Calculated properties

- rubidium cobalt hydride Rb3CoH6 [No. 225], (110)-oriented surface, 8.9 Å thick layer: HSE06 calculated band gap 2.72 eV